Simulation summary

compound	symmetry	system	method	result
SnSi3	P-3m1	-	DFT-PBEsol	volume 23.3 Å³/atom
Sc₂CAs	P6₃/mmc	-	DFT (LDA)	energy of formation -0.91 eV/atom
MgSnP₂O₈	C2/m	-1% equibiaxial strain in (100)	DFT-PBEsol	calculated band gap 2.98 eV
InAl₂NAs₂	I4̄m2	-	SevenNet-0 (machine-learned potential)	energy of formation -0.38 eV/atom
Zn2GaPN4	I-4	+3% biaxial strain in the (001) plane, other dimensions held	PBEsol+U	calculated band gap 2.62 eV
Nb₄ZnSiC₂	P6̄m2	-	SevenNet-0 (machine-learned potential)	lowest optical phonon at the zone centre (negative if imaginary) 63.18 cm⁻¹
MgZn₃Te₃Se	Amm2	-	DFT (LDA)	energy of formation -0.53 eV/atom
SnMoTe₄	Pmmn	-	DFT (LDA)	volume 27.9 Å³/atom